DFT results

Q: What does GGA-PBEsol give for AlZnBSe4 in I-4?
A: The static dielectric constant κ is 9.3.